{"compound": "ReNb", "space_group": "Cmmm", "observed": "ReNb (phase not stated): band gap 0 eV (a metal, no gap)", "method": "BLYP", "theoretical band-gap energy [eV]": 0.00}
{"compound": "GaNi2Tm6", "space_group": "Immm", "method": "GGA-PBE", "V/N [Å³/atom]": 23.4}
{"compound": "SnPbSr2O6", "space_group": "P4/mmm", "method": "GGA-PBE", "unit-cell parameter a [Å]": 4.199, "cell parameter along the c axis [Å]": 8.412, "mass density [g/cm^3]": 6.685, "mean NN distance [Å]": 2.244}
{"compound": "CdI2-type magnesium iodide", "system": "strained +3.38% in shear between [1-100] and [11-20]", "method": "PBE+D3(BJ)", "static εr": 7.5}
{"compound": "Nb3Mn3YGe6", "space_group": "P6mm", "system": "(0001) plane strained biaxially by +1.6%, remaining dimensions unchanged", "method": "r²SCAN", "theoretical band-gap energy [eV]": 0.00}
{"compound": "Ru3LaSiSb", "space_group": "P-6m2", "system": "under uniaxial strain of -0.8% in the [1-100] direction", "method": "GGA-PBEsol", "⟨ε⊥⟩ [%]": 0.235}
{"compound": "AlGaP2", "space_group": "R3m", "system": "(11-20) in-plane biaxial strain of -1.5%", "method": "GGA-PBEsol", "E_strain [meV atom⁻¹]": 5.168, "direction-averaged in-plane stress σip (positive for tension) [GPa]": -2.746}
{"compound": "Cd3SeTe2", "space_group": "I-4m2", "method": "GGA-PBEsol", "V/N [Å³/atom]": 32.1}
{"compound": "4H-silicon carbide", "system": "(0001) in-plane biaxial strain of +0.5%", "observed": "unstrained SiC (4H, P63mc): electronic permittivity 6.78 (along c)", "method": "GGA-PBEsol", "frequency of the lowest Γ-point optical mode (negative values denote imaginary frequencies) [cm⁻¹]": 188.7, "average high-frequency dielectric constant": 7.230}
{"compound": "YScSi2O7", "space_group": "C2", "method": "GGA-PBEsol", "remark": "without LO-TO splitting", "top zone-centre optical mode [cm⁻¹]": 1042}
{"compound": "Pd3CoFe3", "space_group": "Cm", "system": "lattice fixed to that of Fe3CoNi3", "method": "LDA", "magnetic moment [μB/atom]": 1.20}
{"compound": "Ta2SnMnO8", "space_group": "C2/m", "method": "GGA-PBE", "magnetic moment [μB/atom]": 0.42}